First-principles data

Task: estimate the PET-MAD-S 1.6 (machine-learned potential) result for Si7C (P3m1).
Answer: volume 17.6 Å³/atom

Q: What does DFT-PBE give for Nd2Co2Zn3Sn (Cmcm)?
A: The volume is 19.8 Å³/atom.